First-principles data

Calculations on Cs₂U₂O₆BrCl [Pm, No. 6] with r²SCAN (remark: doubtful) yield a directionally averaged hole effective mass (harmonic mean) of 5.081 m₀. Calculations on Mg₂ZnHgSe₄ [Cm, No. 8] with MS1 (remark: doubtful: the cell isn't fully relaxed) yield a directionally averaged hole effective mass (harmonic mean) of 0.387 m₀ and an alloy formation enthalpy from the Cm parent compounds MgHgSe₂ and MgZnSe₂ of 5.520 meV/atom. With TASK, we obtain for SrTeH₆ [C2/m, No. 12] (remark: doubtful) a directionally averaged hole effective mass (harmonic mean) of 0.576 m₀. Calculations on Ca₄SnGeTe₆ [C2/m, No. 12] with WC yield a directionally averaged hole effective mass (harmonic mean) of 0.330 m₀. With PBEsol, we obtain for Cd₂ZnS₂Te [Cm, No. 8] a directionally averaged hole effective mass (harmonic mean) of 0.567 m₀, a Hill shear modulus of 19.68 GPa, a polycrystalline Young's modulus (Hill) of 52.94 GPa, a VRH Poisson's ratio of 0.345 and a polycrystalline longitudinal sound velocity of 3.982 km/s. Calculations on CsTl₂NbTe₄ [I-42m, No. 121] with r²SCAN yield a directionally averaged hole effective mass (harmonic mean) of 0.538 m₀. Calculations on SrMg₃SnN₄ [Cm, No. 8] with PBEsol (remark: doubtful) yield a directionally averaged hole effective mass (harmonic mean) of 1.120 m₀. With r²SCAN, we obtain for Cd4HgSeTe4 [Imm2] a directionally averaged hole effective mass (harmonic mean) of 0.195 m₀. With r2SCAN+rVV10, we obtain for a 2D sheet of SnGeSe₃ [P2₁/c, No. 14] (1 ML) a directionally averaged hole effective mass (harmonic mean) of 0.678 m₀. With r²SCAN, we obtain for a 2D sheet of Hf₂ZrS₃Se₃ [P31m, No. 157] (1 ML) a directionally averaged hole effective mass (harmonic mean) of 0.225 m₀. With r²SCAN, we obtain for PbAl₂TiO₆ [C2/c, No. 15] a directionally averaged hole effective mass (harmonic mean) of 1.439 m₀. Calculations on CsLu₂Br₇ [Cmmm, No. 65] with HSE06 (remark: doubtful) yield a directionally averaged hole effective mass (harmonic mean) of 1.731 m₀.